DFT results

Task: estimate the r2SCAN+U and HSE06 result for CoBa2B6O12 [#148].
Answer: static dielectric constant 7.3

Task: estimate the r²SCAN result for PdK2F4 [#12].
Answer: rms displacement at 298 K (K, a) 0.141 Å, rms displacement at 298 K (K, b) 0.135 Å, rms displacement at 298 K (K, c) 0.133 Å, rms displacement at 298 K (Pd, a) 0.121 Å, rms displacement at 298 K (Pd, b) 0.103 Å and rms displacement at 298 K (Pd, c) 0.118 Å

Task: estimate the HSE06+SOC result for ordered Ba0.5Sr1.5Si [#26].
Answer: undoped conductivity over relaxation time (c, 300 K) 1.3e-05 ×10¹⁸ per Ω m s, undoped conductivity over relaxation time (c, 600 K) 0.0089 ×10¹⁸ per Ω m s and undoped conductivity over relaxation time (c, 900 K) 0.11 ×10¹⁸ per Ω m s

Q: What does r2SCAN+rVV10 and r2SCAN give for Al2SbP [P-4m2]?
A: The strongest Raman line is 375 cm-1, the strongest Raman line percent of area is 74, the strongest Raman line efficiency is 2300 ×10⁻⁹ per cm per sr, the total Raman efficiency is 3100 ×10⁻⁹ per cm per sr and the mean electronic permittivity is 8.91.